Calculated properties

Calculations on NiFe₈Pt₃ (P2/m, #10) with HISS yield a net spin moment of 2.29 μB/atom.
With DFT-r2SCAN, we obtain for V₄Mo₃Co (P4/mmm, #123) an optical reflectivity at a wavelength of 589 nm of 60.99 % and a refractive index at 193 nm of 0.804.
With DFT-HSE06, we obtain for Ti₄NbW₃Cu₄ (Fmm2, #42) a calculated E_gap of 0.00 eV.
Calculations on Ga₃PAsSb (P3m1, #156) with DFT-PBEsol yield an E_f of -0.22 eV/atom.
Calculations on Xe (P6₃/mmc, #194) with r2SCAN+D3(BJ) yield a volume per atom of 61.1 A^3/atom.
With PET-MAD-S 1.6 (machine-learned potential), we obtain for Cs2ZnSi (Cmcm) a K0 of 16 GPa.
Calculations on ordered In₀.₅Ga₀.₅As (P3m1, #156) with DFT-PBEsol (remark: without LO-TO splitting) yield a maximum zone-center phonon frequency (no LO-TO splitting) of 244 cm-1.
Calculations on YBO₂Se (Cmc2₁, #36) with DFT-r2SCAN (remark: doubtful) yield a hole effective mass (harmonic mean over directions) of 0.738 m0.
With DFT-HSE06, we obtain for MoCo₂Cu (I4/mmm, #139) a DOS near EF (about ±0.2 eV) of 0.420 states/eV per atom and an average Fermi velocity of 5.183 10⁵ m/s.
Calculations on 1T-TiS₂ (P3̄m1, #164) (uniaxial strain ∥ [0001]: +2%, transverse dimensions constant) with GFN1-xTB (tight binding) (remark: doubtful: it relaxed to a cell whose proportions differ from the given one's by over 8%) yield a DOS near EF (about ±0.2 eV) of 1.604 states/eV per atom, an average Fermi velocity of 0.495 10⁵ m/s, an elastic strain energy of 1.081 meV atom⁻¹ and a σ (uniaxial, tension positive) of 1.272 GPa.
With SevenNet-0 (machine-learned potential), we obtain for CrTiNbN3 (I4mm) (remark: not the ground state) a volume per atom of 9.9 A^3/atom.
With optPBE-vdW, we obtain for Mg₃Y₂O₆ (R3m, #160) (remark: doubtful) a hole effective mass (harmonic mean over directions) of 2.244 m0.